Computed values

Within r2SCAN+rVV10, Al2SbAs in I-42d (at 300 K) is found to have a 50% thermal conductivity accumulation frequency of 52 cm-1 and a 90% thermal conductivity accumulation frequency of 107 cm-1.

ThGeO4 in I41/a (at 300 K) was studied in r²SCAN, where its 50% thermal conductivity accumulation frequency equals 54 cm-1 and its 90% thermal conductivity accumulation frequency equals 232 cm-1.

Within r²SCAN, Mg5CdS6 in C2/m (at 300 K) is found to have a 50% thermal conductivity accumulation frequency of 60 cm-1 and a 90% thermal conductivity accumulation frequency of 232 cm-1.

ScAlCO in R-3m (at 300 K) was studied in r²SCAN, where its 50% thermal conductivity accumulation frequency equals 96 cm-1 and its 90% thermal conductivity accumulation frequency equals 295 cm-1.

CuPtTeO6 in C2/c (at 600 K) was studied in r²SCAN, where its 50% thermal conductivity accumulation frequency equals 70 cm-1 and its 90% thermal conductivity accumulation frequency equals 201 cm-1.

ZrVO4 in C2/m (at 600 K) was studied in r2SCAN+U, where its 50% thermal conductivity accumulation frequency equals 68 cm-1 and its 90% thermal conductivity accumulation frequency equals 396 cm-1.

BiCuO2 in P21/m (at 600 K) was studied in r2SCAN+rVV10, where its 50% thermal conductivity accumulation frequency equals 37 cm-1 and its 90% thermal conductivity accumulation frequency equals 140 cm-1.

Mg3N2 in Ia-3 (at 600 K) was studied in r²SCAN, where its 50% thermal conductivity accumulation frequency equals 89 cm-1 and its 90% thermal conductivity accumulation frequency equals 215 cm-1.

SrVO2(PO4) in P21/c (at 300 K) was studied in r²SCAN, where its 50% thermal conductivity accumulation frequency equals 51 cm-1 and its 90% thermal conductivity accumulation frequency equals 171 cm-1.

Within r2SCAN+rVV10, Cs2SnSe3 in C2/m (at 300 K) is found to have a 50% thermal conductivity accumulation frequency of 23 cm-1 and a 90% thermal conductivity accumulation frequency of 63 cm-1.

Within r2SCAN+rVV10, Na3Y2ScSe6 in C2/m (at 600 K) is found to have a 50% thermal conductivity accumulation frequency of 63 cm-1 and a 90% thermal conductivity accumulation frequency of 123 cm-1.

CsV3O6(SeO3)2 in P63 (at 600 K) was studied in r²SCAN, where its 50% thermal conductivity accumulation frequency equals 45 cm-1 and its 90% thermal conductivity accumulation frequency equals 326 cm-1.

TlSbTe2 in R-3m (at 300 K) was studied in r2SCAN+rVV10, where its 50% thermal conductivity accumulation frequency equals 29 cm-1 and its 90% thermal conductivity accumulation frequency equals 100 cm-1.

Within r2SCAN+rVV10, Ba5SrS6 in C2/m (at 600 K) is found to have a 50% thermal conductivity accumulation frequency of 35 cm-1 and a 90% thermal conductivity accumulation frequency of 86 cm-1.

Within r2SCAN+U, LiVP2O7 in P21 (at 600 K) is found to have a 50% thermal conductivity accumulation frequency of 62 cm-1 and a 90% thermal conductivity accumulation frequency of 188 cm-1.

scheelite-type YAsO4 (at 300 K) was studied in r²SCAN, where its 50% thermal conductivity accumulation frequency equals 99 cm-1 and its 90% thermal conductivity accumulation frequency equals 216 cm-1.

BaSrMnO4 in I4mm (at 600 K) was studied in r2SCAN+U, where its 50% thermal conductivity accumulation frequency equals 66 cm-1 and its 90% thermal conductivity accumulation frequency equals 302 cm-1.

Sc2TiVO6 in R3 (at 600 K) was studied in r2SCAN+U, where its 50% thermal conductivity accumulation frequency equals 85 cm-1 and its 90% thermal conductivity accumulation frequency equals 217 cm-1.

Ba2VS3F2 in Pnma (at 300 K) was studied in r²SCAN, where its 50% thermal conductivity accumulation frequency equals 39 cm-1 and its 90% thermal conductivity accumulation frequency equals 113 cm-1.

Within r²SCAN, RbCuGaF6 in C2 (at 300 K) is found to have a 50% thermal conductivity accumulation frequency of 41 cm-1 and a 90% thermal conductivity accumulation frequency of 156 cm-1.

Within r²SCAN, CoScTe in F-43m (at 300 K) is found to have a 50% thermal conductivity accumulation frequency of 94 cm-1 and a 90% thermal conductivity accumulation frequency of 146 cm-1.

L12 Ni3Si (at 600 K) was studied in r²SCAN, where its 50% thermal conductivity accumulation frequency equals 111 cm-1 and its 90% thermal conductivity accumulation frequency equals 239 cm-1.

Within r²SCAN, CdAu2F8 in P4/mcc (at 300 K) is found to have a 50% thermal conductivity accumulation frequency of 31 cm-1 and a 90% thermal conductivity accumulation frequency of 116 cm-1.

Within r²SCAN, CaIn2O4 in Fd-3m (at 300 K) is found to have a 50% thermal conductivity accumulation frequency of 50 cm-1 and a 90% thermal conductivity accumulation frequency of 132 cm-1.

Within r2SCAN+rVV10, K2NiAs2 in Cmcm (at 300 K) is found to have a 50% thermal conductivity accumulation frequency of 33 cm-1 and a 90% thermal conductivity accumulation frequency of 120 cm-1.

Within r2SCAN+U, MnFeGaO4 in Imma (at 300 K) is found to have a 50% thermal conductivity accumulation frequency of 67 cm-1 and a 90% thermal conductivity accumulation frequency of 165 cm-1.

Within r²SCAN, V4Fe2Si5 in Ibam (at 600 K) is found to have a 50% thermal conductivity accumulation frequency of 89 cm-1 and a 90% thermal conductivity accumulation frequency of 255 cm-1.

Within r2SCAN+rVV10, KPt2Se3 in R-3m (at 600 K) is found to have a 50% thermal conductivity accumulation frequency of 27 cm-1 and a 90% thermal conductivity accumulation frequency of 91 cm-1.

Within r²SCAN, Ca3Sc2(SeO3)6 in R-3c (at 300 K) is found to have a 50% thermal conductivity accumulation frequency of 46 cm-1 and a 90% thermal conductivity accumulation frequency of 107 cm-1.

Within r²SCAN, KCdZn2(BO3)2F in P-31c (at 300 K) is found to have a 50% thermal conductivity accumulation frequency of 55 cm-1 and a 90% thermal conductivity accumulation frequency of 147 cm-1.

Within r²SCAN, EuSnTeO6 in P312 (at 300 K) is found to have a 50% thermal conductivity accumulation frequency of 62 cm-1 and a 90% thermal conductivity accumulation frequency of 158 cm-1.

norbergite-type Fe3BO6 (at 600 K) was studied in r2SCAN+U, where its 50% thermal conductivity accumulation frequency equals 87 cm-1 and its 90% thermal conductivity accumulation frequency equals 226 cm-1.